DFT results

1. In3SbS4 (I-43m, No. 217): DFT (PBE) orientationally averaged effective hole mass (harmonic average) 0.509 mₑ
2. In2Ga4P2SbAs3 (P1, No. 1): DFT-LDA (remark: doubtful: the gap is so narrow that the bands may be inverted) orientationally averaged effective hole mass (harmonic average) 0.054 mₑ
3. GaInS3 (gallium indium sulfide) (R-3, No. 148): r2SCAN meta-GGA orientationally averaged effective hole mass (harmonic average) 0.645 mₑ
4. BaSrZrTiO6 (Pmmm, No. 47): PBE+U orientationally averaged effective hole mass (harmonic average) 1.264 mₑ
5. 3R-MoSSe, 2D sheet, 2-layer slab: PBE+D3(BJ) orientationally averaged effective hole mass (harmonic average) 1.030 mₑ
6. BaSrZrSnO6 (I-4, No. 82): mBJ (remark: doubtful) orientationally averaged effective hole mass (harmonic average) 2.671 mₑ
7. CsKSe (cesium potassium selenide) (F-43m, No. 216): revTPSS (remark: doubtful) orientationally averaged effective hole mass (harmonic average) 2.165 mₑ
8. Sn2Ge2SeTe3 (Cm): DFT (PBE) (remark: doubtful: the gap is so narrow that the bands may be inverted) orientationally averaged effective hole mass (harmonic average) 0.313 mₑ
9. Bi2AsSbSe3Te3, 2D sheet: r2SCAN meta-GGA (remark: doubtful) orientationally averaged effective hole mass (harmonic average) 0.609 mₑ
10. GeSiO4 (C2221, No. 20): r2SCAN meta-GGA orientationally averaged effective hole mass (harmonic average) 2.583 mₑ
11. ScBiO2Se (Cmcm, No. 63): DFT-LDA orientationally averaged effective hole mass (harmonic average) 0.472 mₑ
12. AlGaP2 (Cm): DFT (PBE) orientationally averaged effective hole mass (harmonic average) 0.298 mₑ